Calculations on LiLuS2 [I4_1/amd] with PBEsol yield a conduction-band effective mass of 0.33 mₑ.
With r2SCAN, we obtain for SSe2TeZn4 [Pmm2] a conduction-band effective mass of 0.14 mₑ.